## Bi2MgMnS4Cl2 (space group C2/m, No. 12)
r2SCAN results
Mn–S nearest-neighbor distance: 2.50 angstrom
Mg–Cl nearest-neighbor distance: 2.57 angstrom
Mg–S nearest-neighbor distance: 2.57 angstrom
Bi–S nearest-neighbor distance: 2.61 angstrom

## Li4CaCu3F12 (space group Im-3, No. 204)
r2SCAN results
Cu–F nearest-neighbor distance: 1.90 angstrom
Li–F nearest-neighbor distance: 1.96 angstrom
Ca–F nearest-neighbor distance: 2.57 angstrom